Within PET-OMat-S (machine-learned potential), Hg5 S2 Se2 Te1 [No. 119] is found to have a formation energy from the elements of -0.1 eV/atom.
As1 Cu1 Ga2 Se2 [No. 119] was studied in SCAN (remark: doubtful: it includes the strain energy of another functional's geometry), where its formation energy from the elements equals -0.5 eV/atom.
Within optB86b-vdW, Co3 Ir1 Sc2 [No. 166] (remark: doubtful: it includes the strain energy of another functional's geometry) is found to have a formation energy from the elements of -0.5 eV/atom.
Cu1 Pd1 Sc2 [No. 123] was studied in r2SCAN meta-GGA, where its formation energy from the elements equals -0.6 eV/atom.
Within HSE06 hybrid DFT, MgLaCu2P2 [P-3m1] is found to have a formation energy from the elements of -0.8 eV/atom.
Ca1 O2 Sn1 [No. 59] was studied in WC, where its formation energy from the elements equals -2.1 eV/atom.
Within rVV10, In1 S4 Sb1 [No. 12] (remark: doubtful: it includes the strain energy of another functional's geometry) is found to have a formation energy from the elements of -0.3 eV/atom.
Within rVV10, Cu2 Ga1 In1 Se4 [No. 82] (remark: doubtful: it includes the strain energy of another functional's geometry) is found to have a formation energy from the elements of -0.4 eV/atom.